{"compound": "monoclinic MnTaN₂", "space_group": "Cm, no. 8", "method": "r2SCAN", "computed bandgap energy [eV]": 0.00}
{"compound": "rhombohedral NiAl₂GeO₆(0001)", "space_group": "R3, no. 146", "method": "r2SCAN", "surface formation energy [J/m2]": 1.77}
{"compound": "rhombohedral SmAgUO₅", "space_group": "R3m, no. 160", "method": "r2SCAN", "remark": "4f levels left out", "computed minimum direct band gap [eV]": 2.13}
{"compound": "tetragonal Co₃Ni₄", "space_group": "I4/mmm, no. 139", "method": "r2SCAN", "shear modulus [GPa]": 96, "Young's modulus (Y) [GPa]": 251}
{"compound": "monoclinic Al₃SbO₆", "space_group": "P2₁/m, no. 11", "method": "r²SCAN+rVV10", "magnetic moment per atom [μB per atom]": 0.00}
{"compound": "tetragonal YAu₃O₆", "space_group": "I4₁/a, no. 88", "method": "r2SCAN", "mass density [g/cm³]": 9.50, "E_hull (compound itself excluded from the hull) [meV per atom]": -7, "E_coh per atom [eV atom⁻¹]": 4.26}
{"compound": "Cr3SnN", "space_group": "P-4m2", "method": "r2SCAN", "mass density [g/cm³]": 6.92, "E_hull (compound itself excluded from the hull) [meV per atom]": 103, "E_coh per atom [eV atom⁻¹]": 3.94, "D(EF) [per eV per atom]": 0.55}
{"compound": "orthorhombic Y₂FeRuO₇", "space_group": "Imma, no. 74", "method": "r²SCAN+U", "max. atomic moment [μB]": 3.95, "magnetisation μ0M [T]": 0.18, "magnitude of the spin polarization at the Fermi level [%]": 100, "ferromagnetic stabilization energy relative to the lowest competing magnetic order [meV per magnetic atom]": -149.6}
{"compound": "rhombohedral HfSnSe₃", "space_group": "R3̄, no. 148", "method": "rev-vdW-DF2", "mass density [g/cm³]": 6.44, "E_hull (compound itself excluded from the hull) [meV per atom]": 98}
{"compound": "TaOI2Cl", "space_group": "C2/m", "method": "r²SCAN+rVV10", "mass density [g/cm³]": 5.60, "E_hull (compound itself excluded from the hull) [meV per atom]": 9, "E_coh per atom [eV atom⁻¹]": 4.61}
{"compound": "SrCoO2F", "space_group": "P21", "method": "r²SCAN+U", "volume per atom [A^3/atom]": 14.7}
{"compound": "Cu2SnO4", "space_group": "I41/amd", "system": "double counting: following, bands: r2scan, kelvin: 600", "method": "r²SCAN+DMFT at 600 K", "minimum of the magnetic-ion character at the VBM and at the CBM (DMFT, 0 if gapless or if the gap is set by a wide band) [%]": 0.00}
{"compound": "tetragonal ordered Mg₀.₅Zn₀.₅GeAs₂", "space_group": "I4̄, no. 82", "method": "r²SCAN+rVV10", "volume per atom [A^3/atom]": 23.4}
{"compound": "As2Se3", "space_group": "R-3m", "method": "G0W0@HSE06 with spin-orbit coupling", "E_inv (G0W0, negative for inverted bands) [eV]": 0.78, "energy margin of the topological classification (G0W0) [eV]": 0.78}
{"compound": "Ti16OsCu5Te2", "space_group": "P1", "method": "HSE06+D3", "magnetic moment per atom [μB per atom]": 0.04}
{"compound": "tetragonal BaIr₂Al₂", "space_group": "I4/mmm, no. 139", "method": "r2SCAN", "shear modulus [GPa]": 37, "Young's modulus (Y) [GPa]": 99}